Simulation summary

When the (111) surface of Ni2TaGa in Fm-3m (no spin) is calculated with r²SCAN, the surface energy is 2.10 J/m2.